First-principles data

Within DFT (r2SCAN), Li migration by the interstitial mechanism in diamond cubic Si (space group Fd-3m) (path: the lowest for long-range travel, charge +1) (remark: this method missed its lab check) is found to have a lowest eigenvalue of the saddle-point elastic dipole tensor relative to the orientation-averaged ground state (positive for lattice expansion) of -0.7 eV, a second-largest eigenvalue of the migration dipole tensor P_sad − ⟨Pgs⟩, ground state averaged over its orientations, positive sign for dilation of 2.9 eV and a largest principal value of the saddle-point elastic dipole tensor relative to the orientationally averaged ground-state dipole tensor (positive for lattice expansion) of 2.9 eV.
Interstitial Sn diffusion in wurtzite gallium mononitride (space group P6₃mc) (path: the lowest for long-range travel within one plane, charge +2) was studied in DFT (r2SCAN) (remark: a rival form or path lies close; not checked against measurements), where its lowest eigenvalue of the saddle-point elastic dipole tensor relative to the orientation-averaged ground state (positive for lattice expansion) equals -10.5 eV, its second-largest eigenvalue of the migration dipole tensor P_sad − ⟨Pgs⟩, ground state averaged over its orientations, positive sign for dilation equals 0.0 eV and its largest principal value of the saddle-point elastic dipole tensor relative to the orientationally averaged ground-state dipole tensor (positive for lattice expansion) equals 9.0 eV.
Interstitial B diffusion in cubic gallium monoarsenide (path: the lowest for long-range travel, charge -1) was studied in DFT (r2SCAN) (remark: a rival form or path lies close; this method missed its lab check), where its lowest eigenvalue of the saddle-point elastic dipole tensor relative to the orientation-averaged ground state (positive for lattice expansion) equals -1.3 eV, its second-largest eigenvalue of the migration dipole tensor P_sad − ⟨Pgs⟩, ground state averaged over its orientations, positive sign for dilation equals 0.0 eV and its largest principal value of the saddle-point elastic dipole tensor relative to the orientationally averaged ground-state dipole tensor (positive for lattice expansion) equals 3.9 eV.
Within RPBE, Mo migration by the vacancy mechanism in Mo (space group Im-3m) (path: a nearest-neighbour hop) (remark: the same calculation in PBEsol missed its lab check) is found to have a lowest eigenvalue of the saddle-point elastic dipole tensor relative to the orientation-averaged ground state (positive for lattice expansion) of -3.9 eV, a second-largest eigenvalue of the migration dipole tensor P_sad − ⟨Pgs⟩, ground state averaged over its orientations, positive sign for dilation of 2.4 eV and a largest principal value of the saddle-point elastic dipole tensor relative to the orientationally averaged ground-state dipole tensor (positive for lattice expansion) of 2.4 eV.
As migration by the interstitial mechanism in Si2N2O (space group Cmc21) (path: the lowest for long-range travel along one line, charge -1) was studied in DD-r²SCAN (remark: a rival form or path lies close; not checked against measurements), where its lowest eigenvalue of the saddle-point elastic dipole tensor relative to the orientation-averaged ground state (positive for lattice expansion) equals 0.2 eV, its second-largest eigenvalue of the migration dipole tensor P_sad − ⟨Pgs⟩, ground state averaged over its orientations, positive sign for dilation equals 6.7 eV and its largest principal value of the saddle-point elastic dipole tensor relative to the orientationally averaged ground-state dipole tensor (positive for lattice expansion) equals 20.8 eV.
Interstitial Cu diffusion in corundum (aluminum(III) oxide) (path: the lowest for long-range travel within one plane, charge +1) was studied in DFT (PBEsol) (remark: not checked against measurements), where its lowest eigenvalue of the saddle-point elastic dipole tensor relative to the orientation-averaged ground state (positive for lattice expansion) equals 2.0 eV, its second-largest eigenvalue of the migration dipole tensor P_sad − ⟨Pgs⟩, ground state averaged over its orientations, positive sign for dilation equals 4.9 eV and its largest principal value of the saddle-point elastic dipole tensor relative to the orientationally averaged ground-state dipole tensor (positive for lattice expansion) equals 11.0 eV.
Within DFT (PBEsol), N migration by the interstitial mechanism in W (space group Im-3m) (path: the lowest for long-range travel) (remark: this method missed its lab check) is found to have a lowest eigenvalue of the saddle-point elastic dipole tensor relative to the orientation-averaged ground state (positive for lattice expansion) of -1.7 eV, a second-largest eigenvalue of the migration dipole tensor P_sad − ⟨Pgs⟩, ground state averaged over its orientations, positive sign for dilation of 5.6 eV and a largest principal value of the saddle-point elastic dipole tensor relative to the orientationally averaged ground-state dipole tensor (positive for lattice expansion) of 5.6 eV.
In-vacancy-assisted migration of In-site Si in bixbyite diindium trioxide (space group Ia-3) (path: the lowest for long-range travel, charge -2) was studied in DFT (r2SCAN) (remark: a rival form or path lies close; not checked against measurements), where its lowest eigenvalue of the saddle-point elastic dipole tensor relative to the orientation-averaged ground state (positive for lattice expansion) equals -17.5 eV, its second-largest eigenvalue of the migration dipole tensor P_sad − ⟨Pgs⟩, ground state averaged over its orientations, positive sign for dilation equals -11.4 eV and its largest principal value of the saddle-point elastic dipole tensor relative to the orientationally averaged ground-state dipole tensor (positive for lattice expansion) equals -4.8 eV.